At the r²SCAN+U+rVV10 level, Li₂Ni₄O₅ (P3̄m1) shows a calculated minimum direct band gap of 3.78 eV.